DFT results

LDA on r2SCAN+rVV10 geometries run on freestanding (011)-oriented HfO2 thin film 8 cation layers thick, cut from the ferroelectric orthorhombic Pca2_1 phase, polar axis along c, under +1.5% biaxial strain, clean surfaces (remark: not checked against measurements; includes the effect of the field from its faces' net charge; it may have no barrier to the lower form; only metastable) finished: surface excess energy per unit area, averaged over both sides and referenced to the equally strained crystal = 1.913 J m⁻², total energy minus that of the strain-free bulk P21/c structure = 655.8 meV per cation
one-shot HSE06 on r2SCAN+rVV10 orbitals and geometries run on a free-standing (001) film of 8 cation layers cut from non-polar orthorhombic (Pbcn) ZrO2, indexed on a 5.0 × 5.6 × 5.2 Å cell, bare (remark: not checked against measurements; the Pbcn crystal isn't quite a minimum; the film left that phase as it relaxed, and what it became depends on the search) finished: surface excess energy per unit area relative to the parent crystal, averaged over both sides = 1.492 J m⁻², excess energy over the monoclinic bulk crystal (space group P21/c) = 437.2 meV per cation
one-shot HSE06 on r2SCAN+rVV10 orbitals and geometries run on a free-standing (101) film of 8 cation layers cut from polar orthorhombic (Pca21) Hf0.5Zr0.5O2, polar axis c, Hf and Zr in alternate planes, in-plane lattice relaxed, with areas as cut, bare, faces named by its polarization as cut (remark: not checked against measurements; the film left that phase as it relaxed, and what it became depends on the search) finished: surface excess energy per unit area relative to the parent crystal, averaged over both sides = 1.051 J m⁻², excess energy over the monoclinic bulk crystal (space group P21/c) = 367.8 meV per cation